First-principles data

According to rev-vdW-DF2, Ti(HBr)NBr/TiN(100) with mixed N/Ti termination has a titanium–nitrogen bond length in the adsorbate of 1.72 Å.